Within PBEsol ΔSCF on r2SCAN+rVV10 geometries, a surface O atom (bonded to Ru, and to W of the adsorbate; 1.0 Å above the adsorbate-free surface's top heavy atom) beside reacted WCl6 (split into Cl4W (on O and Ru) and 2 × Cl (on Ru)) on Ru(0001) with one hcp-bound O atom per four top-layer Ru atoms (2×2 periodicity) (coverage 0.99 per nm²) (remark: its lab check passed, but had no case like this; other products may be lower) is found to have an O 1s binding energy (referenced to the Fermi level, calibrated to one measured line) of 530.70 eV.